Within HSE06, LaRu3Ni2 [P6/mmm] is found to have a near-Fermi-level density of states (DOS, window half-width ≈ 0.2 eV) of 0.691 states/eV per atom.
Mo2VC2 [R-3m] was studied in PBEsol, where its near-Fermi-level density of states (DOS, window half-width ≈ 0.2 eV) equals 0.536 states/eV per atom, its Hill shear modulus equals 135.2 GPa, its E_VRH equals 352.7 GPa, its c11 equals 527.8 GPa, its c12 equals 157.7 GPa and its c13 equals 213.4 GPa.
Within r²SCAN, Y2TiLi6 [P6/mmm] is found to have a near-Fermi-level density of states (DOS, window half-width ≈ 0.2 eV) of 0.690 states/eV per atom, a spin polarization P close to the Fermi level of 20.98 % and a largest local magnetic moment (spin contribution) of 1.626 Bohr magnetons.
AlCd2O4 [I4/mmm] was studied in r2SCAN-L, where its near-Fermi-level density of states (DOS, window half-width ≈ 0.2 eV) equals 0.940 states/eV per atom.
Ag3Ti2 [I4/mmm] (at 15 GPa) was studied in AM05, where its near-Fermi-level density of states (DOS, window half-width ≈ 0.2 eV) equals 1.191 states/eV per atom, its spin polarization P close to the Fermi level equals -4.01 % and its largest local magnetic moment (spin contribution) equals 0.148 Bohr magnetons.
epsilon1-Cu3Ge (ε_biax = +2% in the (001) plane, all other strains zero) was studied in BEEF-vdW, where its near-Fermi-level density of states (DOS, window half-width ≈ 0.2 eV) equals 0.272 states/eV per atom.
LiPt4Ni2Pd2 [Imm2] was studied in r2SCAN+rVV10, where its near-Fermi-level density of states (DOS, window half-width ≈ 0.2 eV) equals 0.711 states/eV per atom, its spin polarization P close to the Fermi level equals -26.88 % and its largest local magnetic moment (spin contribution) equals 1.077 Bohr magnetons.
ZrTi2Se2Te4 [P3m1] (-0.8% isotropic strain within the (0001) plane) was studied in r2SCAN+SOC, where its near-Fermi-level density of states (DOS, window half-width ≈ 0.2 eV) equals 0.486 states/eV per atom.